DFT results

Calculations on a Ga atom (bonded to 5 O; to 4 O without the defect; 2.75 Å from the defect) at an O vacancy (charge +2; the missing O was bonded to 1 In and 2 Ga; nearest metals In at 2.0 Å, Ga at 2.7 Å, Ga at 3.0 Å, Ga at 3.2 Å and Ga at 3.7 Å) in low-density amorphous InGaZnO4 (4.75 g/cm³) with r²SCAN (remark: such values missed their lab check; a learned potential made the glass; includes a lasting rearrangement of the glass) yield a quadrupole coupling C_Q of ⁷¹Ga of -15.0 MHz and a field-gradient asymmetry η of 0.89.